Calculated properties

According to r2SCAN meta-GGA, an O vacancy near the interface of SiO2 on Si0.75Ge0.25(001) strained to Si (2.0 Å into the amorphous SiO2 from interface 1, total charge 0, reaction: Si-Si + H2 → Si-H + H-Si) (remark: one path at one site in one model; may include a change elsewhere in the stack; the reactants have a lower arrangement; only H's modes are counted; not checked against measurements) has a zero-point correction to the forward barrier (with hydrogen) of -0.020 eV, a zero-point correction to the forward barrier (with deuterium) of -0.014 eV, a zero-point correction to the reverse barrier (with hydrogen) of -0.105 eV, a zero-point correction to the reverse barrier (with deuterium) of -0.074 eV, a zero-point correction to the reaction energy (with hydrogen) of 0.084 eV and a zero-point correction to the reaction energy (with deuterium) of 0.060 eV.
According to transition-state theory on r2SCAN+rVV10, one HF molecule in amorphous SiOCN (hydrogen content 11 at.%, cell composition Si40O40N18C10H14) (bottleneck of one cell, d(center–nearest atom) = 2.55 Å in the unperturbed host, guest–host d_min = 2.33 Å for H···O) (remark: not checked against measurements; the glass is a bond-switching model; for the intact gas, which may also react with the glass; uncertain by an order of magnitude or more; a real film may be far more permeable) has a log10 of the permeability in mol/(m s Pa) (that cell's, dilute gas, 200 °C) of -9.7 and a log10 of the permeability in mol/(m s Pa) (that cell's, dilute gas, 400 °C) of -10.7.
According to B2GP-PLYP-D3(BJ)//ωB97X-D3(BJ), the gas-phase dissociative electron attachment e⁻ + HfCp2(OH) → HfCp(OH) + Cp⁻ (remark: not checked against measurements) has a thermochemical threshold energy at 0 K of 2.71 eV.
At the scalar-relativistic r2SCAN level, a single gas-phase pair of neutral Cl and Ru atoms (lowest-energy electronic state found) shows an energy of the next electron configuration found above the lowest (0.3 Å apart) of 0.32 eV, an energy of the next electron configuration found above the lowest (0.35 Å apart) of 0.74 eV, an energy of the next electron configuration found above the lowest (0.45 Å apart) of 0.68 eV, an energy of the next electron configuration found above the lowest (0.5 Å apart) of 0.68 eV, an energy of the next electron configuration found above the lowest (0.8 Å apart) of 0.89 eV and an energy of the next electron configuration found above the lowest (0.9 Å apart) of 0.53 eV.
According to DFT (PBEsol), tetragonal (P42/nmc) Hf0.5Zr0.5O2 doped with 6.25 at.% Ge (cation basis) (on a (111) polar-phase template at +2% epitaxial strain, in its own energetically favored orientation, one Hf15Zr15Ge2O64 quasirandom configuration) (remark: the same calculation in r2SCAN+rVV10 missed its lab check; the tetragonal cell is distorted, and is tetragonal only on average) has a mean static permittivity (at fixed strain) of 32.6, a static permittivity normal to the film (at fixed strain, with its fourfold axis at about 55° to the film's normal) of 28.9, a lowest principal static permittivity (at fixed strain) of 20.8, a middle principal static permittivity (at fixed strain) of 33.1 and a highest principal static permittivity (at fixed strain) of 44.0.
According to LDA on r2SCAN+rVV10 geometries, an unsupported 8-cation-layer (011) slab cleaved from ferroelectric o-ZrO2 (Pca21) (polar c axis, +1.5% in-plane biaxial strain, unpassivated, face labels refer to the polarization before relaxation) (remark: not checked against measurements) has an energy of the equally strained crystal that it was cut from relative to the bulk monoclinic (P21/c) phase without strain of 78.7 meV per cation.
At the r2SCAN+rVV10 level, HfCl4 adsorbed on a full inhibitor layer of butylphosphonic acid (bound by BuPO3H2 + OH* → PC4H10O3* + H2O; 4.7 per nm²), less one molecule per cell, on amorphous Ta2O5 surface bearing 4.7 OH groups per nm² (1.27 nm² periodic slab model) (remark: one patch of a glass that a learned potential made; the reference layer relaxed to a lower form; the slab has a lower form) shows a shortest distance from the molecule's Cl to an inhibitor's H of 2.09 Å, a shortest distance from the molecule's Hf to an inhibitor's O of 2.04 Å, a height of the precursor's Hf above the undisturbed layer's top heavy atom of -1.7 Å and a net Bader charge of the adsorbed molecule of -0.08 e.
According to ωB97X-D3(BJ), gaseous ReOF4⁺ (singlet, cation of: tetrafluorooxorhenium) has a Re-O distance of 1.628 Å, a Re-F distance (center to ligand) of 1.793 Å, a smallest F-Re-F angle of 86 degrees, a largest F-Re-F angle of 151 degrees, a smallest F-Re-O angle of 104 degrees and a largest F-Re-O angle of 105 degrees.
At the CCSD(T)//ωB97X-D3(BJ) level, the gas-phase dissociative ionization e⁻ + SiH3Ph → SiH2Ph⁺ + H + 2 e⁻ (remark: not checked against measurements) shows a thermochemical threshold energy at 0 K of 10.64 eV.
At the ωB97X-D3(BJ) level, gaseous Co(CO)4 (name: tetracarbonylcobalt) shows a shortest Co-C distance (center to ligand) of 1.836 Å, a longest Co-C distance (center to ligand) of 1.849 Å, a smallest C-Co-C angle of 99 degrees and a largest C-Co-C angle of 118 degrees.
At the r2SCAN molecular dynamics level, the recoil ejection of Mo from the surface of initially clean Mo(110) surface with H at a coverage of 4.8 × 10¹⁴ cm⁻² (kick along the outward normal to the Mo atom, which has 10 Mo-Mo and 2 Mo-H bonds to the surface and lies 1.10 Å below the highest atom, 0.84 nm² cell at 0 K, one trajectory after a recoil of 8.122 eV) shows a magnetic moment within the Mo's atomic spheres (at 13.99 fs) of 0.00 μB, a magnetic moment within the Mo's atomic spheres (at 27.19 fs) of 2.28 μB, a magnetic moment within the Mo's atomic spheres (at 42.59 fs) of 3.01 μB, a magnetic moment within the Mo's atomic spheres (at 60.19 fs) of 3.70 μB, a magnetic moment within the Mo's atomic spheres (at 79.99 fs) of 4.11 μB and a magnetic moment within the Mo's atomic spheres (at 106.39 fs) of 4.31 μB.
At the r2SCAN meta-GGA level, a Hf_{i} center in HfSi (Pnma, no. 62) (remark: this method missed its lab check on diffusion in compounds; its lowest form is Hf on Si's site plus Si interstitial; a lower path may exist) shows a migration barrier (along c) of 1.76 eV, an activation energy of diffusion, formation plus migration (along c, stoichiometric crystal at 300 °C) of 9.79 eV and a migration barrier counted from the lowest metastable state on its path (along c) of 0.36 eV.
At the r2SCAN meta-GGA level, an O atom (bonded to 3 In; 3.87 Å from the defect) at an O vacancy (charge 0; the missing O was bonded to 2 Ga and 3 Zn; nearest metals Zn at 1.7 Å, Ga at 1.7 Å, Ga at 2.3 Å, Zn at 2.4 Å and Zn at 2.5 Å) in reduced-density amorphous InGaZnO4 (ρ = 5.53 g cm⁻³) (remark: such values missed their lab check; a learned potential made the glass) shows a quadrupole coupling C_Q of ¹⁷O of 5.11 MHz and a field-gradient asymmetry η of 0.84.
According to DFT (PBEsol), the band of the rock of SiH2 bonded to C and Ge (mixed with the rock of CH3 bonded to Si; one mode per cell) at the reacting site after the step SiH3CH3(g) → SiH2CH3* + H* (at two bonded surface atoms (bare Ge and bare Ge)) on Ge(110) slab with H atoms on the remaining surface sites (slab model with a cell area of 1.4 nm²) (remark: the product may have lower forms) has a harmonic wavenumber of 418 cm-1.
At the ωB97M-V//ωB97X-D3(BJ) level, an intermediate of the gas-phase insertion ScCl3 + SiF2 → Sc(SiClF2)Cl2 (singlet, with both the old and the new bonds) (remark: not checked against measurements) shows an enthalpy at 298 K relative to the separated reactants of -99.6 kJ/mol.
According to LAK on r2SCAN geometries, a Zn atom (bonded to 4 O; 2.65 Å from the defect) at interstitial H (charge -1; as a hydroxyl; nearest metals Ga at 2.3 Å, Zn at 2.3 Å, Zn at 2.4 Å, Zn at 2.6 Å and Zn at 2.7 Å) in Ga-Zn-O in the amorphous phase (Ga:Zn at. ratio 1:2) (remark: such values missed their lab check; a learned potential made the glass; metals trap two of the electrons, and in HSE06 such forms are almost never as stable as charge +1; includes a lasting rearrangement of the glass) has a quadrupole coupling C_Q of ⁶⁷Zn of 24.3 MHz.
According to r2SCAN on HSE06 geometries, P on Si's site next to a vacancy of C in 4H-SiC (P63mc) (4H polytype, charge 0, spin 1/2, on the quasi-cubic site of C and the quasi-cubic site of Si, about Cs symmetry, nucleus: C with 4 Si at 1.87 to 1.89 Å, 1.89 Å from the atom with the most spin, mean of 2 alike) (remark: in a test radical the isotropic part was over 25% off the all-electron value) has an isotropic ¹³C hyperfine coupling a of 23.4 MHz and an axial ¹³C hyperfine coupling b (A∥ = a + 2b) of 3.60 MHz.
At the HSE06 hybrid DFT level, the (O_{i} + Si_{Hf}) complex in baddeleyite-type HfO2 (charge -1, spin 1/2, about C1 symmetry, nucleus: O with 1 Si at 1.63 Å and 1 Hf at 2.23 Å, part of the defect, 1.98 Å from the atom with the most spin) (remark: this charge is never the stable one) shows a net p spin on the atom (in its PAW sphere) of 0.405 electrons.
At the transition-state theory on rev-vdW-DF2//r2SCAN+rVV10 level, the reaction [C2H2N3]* + HfCp(NMe2)3 → NMe2* + [C2H2N3]Hf(C5H5)(NMe2)2 (HfCp(NMe2)3 = (cyclopentadienyl)tris(dimethylamido)hafnium) at a full inhibitor layer of 1,2,4-triazole (bound by triazole + OH* → C2H2N3* + H2O; 3.4 per nm²) on amorphous SiO2 surface bearing 4.1 OH groups per nm² (1.45 nm² supercell, gas pressure 10 Pa) (remark: not checked against measurements; a higher saddle may lie on the way; an unconfirmed saddle; one patch of a glass that a learned potential made; the by-product is still bonded; the separated products may be too high; the slab has a lower form; with estimated vibrations) shows a log10 of the net rate per site in s⁻¹, ignoring competing reactions (150 °C) of -0.7, a log10 of the net rate per site in s⁻¹, ignoring competing reactions (250 °C) of -1.3 and a log10 of the net rate per site in s⁻¹, ignoring competing reactions (350 °C) of -1.8.
According to r2SCAN+rVV10, wurtzite GaN with 12.5% Ca and 12.5% Zr on the cation sublattice (cell and ions relaxed to zero stress, single Ga36Ca6Zr6N48 SQS cell) has a density of 5.496 g/cm³, an effective polar phonon frequency (perpendicular to c) of 504 cm-1 and an effective polar phonon frequency (along c) of 449 cm-1.
At the B2GP-PLYP-D3(BJ)//ωB97X-D3(BJ) level, the gas-phase dissociative electron attachment e⁻ + NEt → H2CN⁻ + CH3 (parent molecule: ethylnitrene) (remark: not checked against measurements) shows a thermochemical threshold energy at 0 K of 0.43 eV.
According to HSE06 hybrid DFT, H substituting for O in amorphous Al2O3 sandwiched between Mo(110) electrodes (at interface 1, 0.9 Å away from the last atomic plane of the electrode, bonded to 1×Al and 3×Mo, 8.9×10¹³ cm⁻²) (remark: one site in one model; the defect moves or rebonds away from this site; includes a wider rearrangement of the stack; another form of the defect shifts it differently; only its sign was checked against measurements) has a shift of the electron barrier (positive if the effective work function rises) of -0.12 eV.
According to LAK on r2SCAN geometries, an O atom (of a hydroxyl; neighbours Ga at 1.88 Å (which has 4 O), Zn at 2.03 Å (4 O), Zn at 2.14 Å (6 O); H at 1.020 Å; 1.02 Å from the defect) at interstitial H (charge +1; as a hydroxyl; nearest metals Ga at 2.3 Å, Ga at 2.3 Å, Zn at 2.7 Å, In at 2.8 Å and Zn at 3.0 Å) in amorphous In-Ga-Zn-O (In:Ga:Zn = 2:1:2) (remark: such values missed their lab check; a learned potential made the glass; the sign means little, as η is near 1) has a quadrupole coupling C_Q of ¹⁷O of -3.58 MHz and a field-gradient asymmetry η of 0.95.
At the HSE06 on r2SCAN geometries level, an In atom (bonded to 6 O at 2.05 to 2.40 Å) in amorphous form of In2O3 (non-defective cell, melt-quench realization 1) (remark: such values missed their lab check, which had only other elements; a learned potential made the glass) shows a quadrupole coupling C_Q of ¹¹⁵In of -191 MHz.
According to r2SCAN meta-GGA, an In atom (bonded to 6 O; 3.53 Å from the defect) at an O vacancy holding two H (charge +2; as one H on metal and a hydroxyl; the missing O was bonded to 4 In; nearest metals In at 2.1 Å, In at 2.2 Å, In at 2.3 Å, In at 2.6 Å and In at 3.6 Å) in In-Ga-O in the amorphous phase (In:Ga at. ratio 2:1) (remark: not checked against measurements; a learned potential made the glass; without the cell's charged background, about 0.2 eV higher per unit of positive charge; with the core hole its sign may differ) has an initial-state In 1s binding-energy shift (relative to its element's mean in the defect-free film) of -0.30 eV and an initial-state In 1s binding-energy shift (relative to the same atom without the defect) of -0.03 eV.
According to r2SCAN+rVV10, one Fe atom on free-standing monolayer InSe with one Se vacancy in the upper face (remark: this method missed its lab check) has a binding energy (at its deepest site, against the free atom, positive if bound) of 3.92 eV, an energy relative to the free atom (at the transition state for passing through) of -1.90 eV, an energy relative to bulk Fe (at its deepest site) of 0.97 eV, an energy relative to bulk Fe (at the transition state for passing through) of 2.99 eV, an energy relative to an adatom on the pristine sheet (at its deepest site) of -2.21 eV and an energy relative to an adatom on the pristine sheet (at the transition state for passing through) of -0.19 eV.
At the r2SCAN+rVV10 level, the reaction N-H* + MoCp2H2 → N-MoH(C5H5)2* + H2 (MoCp2H2 = bis(cyclopentadienyl)dihydridomolybdenum) on amorphous Si3N4 film surface with NH2 and NH site densities of 4.3 and 4.3 nm⁻², respectively (1.16 nm² periodic slab model) (remark: its edge-sharing tetrahedra may be unusually reactive; one patch of a glass that a learned potential made; the slab has a lower form) shows a length of the new Mo-N bond in the product of 2.15 Å.
According to r2SCAN meta-GGA, an In atom (with a share of the trapped electrons; neighbours O at 2.18, 2.19, 2.31 and 2.32 Å; nearest metal In at 2.89 Å; 3.76 Å from the defect) at interstitial H (charge -1; as a hydroxyl; nearest metals Ga at 2.3 Å, Zn at 2.4 Å, Zn at 2.5 Å, Zn at 2.5 Å and In at 3.1 Å) in amorphous In-Ga-Zn oxide (In:Ga:Zn = 1:1:2) (remark: such values missed their lab check, which had only other elements; a learned potential made the glass; it may ionize in a larger cell; metals trap two of the electrons, and in HSE06 such forms are almost never as stable as charge +1) has a quadrupole coupling C_Q of ¹¹⁵In of -274 MHz and a field-gradient asymmetry η of 0.16.
According to r2SCAN with HSE06 band edges, a Si_{Ta} center in ferroelectric LiTaO3 (remark: the host's gap is unsure; the carriers probably lie mostly on the host's atoms; this method missed its lab check) has a transition level above valence band (+3/-1) of 1.45 eV and a transition level below conduction band (+3/-1) of 3.99 eV.
According to r2SCAN-D4/SMD//B3LYP-D4, the aqueous cleavage of the Si-N bond of Si(NH2)2F-NHSiH3 (a cluster model of silicon nitride) by HF with HCl (3 further explicit waters, etchant at 1 mol/L, its parts already together, associative path) (remark: this method missed its lab check) has a Gibbs energy of the reactant complex relative to the separated reactants (25 °C) of -13.9 kJ/mol, a Gibbs energy of the first transition state relative to the separated reactants (Si-F forms and H transfer, 25 °C) of -12.3 kJ/mol, a Gibbs energy of the first intermediate relative to the separated reactants (adduct, 25 °C) of -67.9 kJ/mol, a Gibbs energy of the second transition state relative to the separated reactants (H transfer, 25 °C) of -52.7 kJ/mol, a Gibbs energy of the second intermediate relative to the separated reactants (adduct, 25 °C) of -66.3 kJ/mol and a Gibbs energy of the third transition state relative to the separated reactants (Si-O forms, 25 °C) of -50.3 kJ/mol.
At the detailed balance with unit sticking on RPBE//rev-vdW-DF2 level, AlHI2 adsorbed on Al-terminated RuAl(100) (remark: the same calculation in rev-vdW-DF2 missed its lab check on binding energies) shows a log10 of the desorption rate constant in s⁻¹ (200 °C) of -2.5, a log10 of the desorption rate constant in s⁻¹ (300 °C) of 1.0 and a log10 of the desorption rate constant in s⁻¹ (400 °C) of 3.4.
According to r2SCAN+rVV10, SrTiO3 crystallized in a perovskite lattice ((110) film clamped to the lattice of SrVO3, space group Imm2) (remark: not checked against measurements) has a strain energy relative to the stress-free cell of 52.9 meV per formula unit, a mean in-plane stress (positive if tensile) of -7.7 GPa and an imposed biaxial strain (positive if tensile) of -2.03 %.